Formula & Symmetry & System & Theory & Remark & Result \\
\hline
CuCo2CrO4 (copper cobalt chromium oxide) & C2/m & -0.5% biaxial strain parallel to (001) & DFT-PBEsol & - & net spin moment 0.52 μB per atom \\
rock salt SrTe & Fm-3m & uniaxial strain ∥ [111]: +2% & DFT-r2SCAN & - & strain energy per atom 1.705 meV per atom; uniaxial stress (+ tensile, − compressive) 0.870 GPa \\
InNa3S2 & Pmmm & - & HSEsol & - & calculated E_gap 0.00 eV \\
HfS2 (hafnium sulfide) & - & two-dimensional structure & DFT (LDA) & - & electron affinity (EA) 5.55 eV \\
Co-Cu-Al compound CoCuAl3 & P3m1 & - & DFT-r2SCAN & - & average DOS within approximately ±0.2 eV of the Fermi level 0.256 states/eV per atom \\
YGaAl2N4 (yttrium gallium aluminum nitride) & C2/m & - & WC & doubtful: it includes the strain energy of another functional's geometry & heat of formation -1.04 eV per atom \\
MoHfCN & P4/mmm & - & DFT-PBEsol & - & mass per unit volume 11.43 g/cc; mean nearest-neighbor separation 2.176 Å; unit cell dimension a 3.167 Å; cell length c 4.352 Å; mean bond length between the Mo site and its 6 nearest neighbours 2.218 Å \\
In4GaP5 (indium gallium phosphide) & R3m & - & PET-MAD-S 1.6 (machine-learned potential) & - & wavenumber of the lowest-lying optical phonon at the Brillouin zone centre (negative if imaginary) 40.02 cm^-1 \\
Cu2O (copper oxide) & Pn-3m & -1.2% biaxial strain parallel to (111) & DFT-PBEsol & - & strain energy per atom 0.173 meV per atom; average of the two in-plane principal stresses (tension taken as positive) -0.103 GPa \\
NbSSe & P-6m2 & - & DFT-PBEsol & doubtful: it includes the strain energy of another functional's geometry & heat of formation -1.00 eV per atom \\
Sc3Al2InN6 (scandium aluminum indium nitride) & P1 & atomic ordering with Cm symmetry & PET-OMAD-S (machine-learned potential) & - & cell volume per atom 10.5 Å^3/atom \\
YLuO3 (yttrium lutetium oxide) & R3c & - & MACE-MPA-0 (machine-learned potential) & without LO-TO splitting & highest-frequency Γ mode without LO–TO splitting 586 cm^-1 \\
Sc2GaN3 (scandium gallium nitride) & Immm & uniaxial strain ∥ [100]: +2.4% & DFT-PBEsol & - & unit cell dimension a 3.186 Å; unit-cell parameter b 4.427 Å; cell length c 9.211 Å; mass per unit volume 5.155 g/cc; mean nearest-neighbor separation 2.198 Å; shortest bond length from Ga to its first coordination sphere 2.189 Å \\
SnSiO4 & C2 & - & DFT-PBE & - & cell volume per atom 18.8 Å^3/atom \\
Na2InCrO4 (sodium indium chromium oxide) & C2/m & - & DFT-r2SCAN & doubtful: it includes the strain energy of another functional's geometry & heat of formation -2.06 eV per atom \\
TaReSe3Te & P3m1 & at 1.5 GPa & PBE+D3(BJ) & - & net spin moment 0.04 μB per atom \\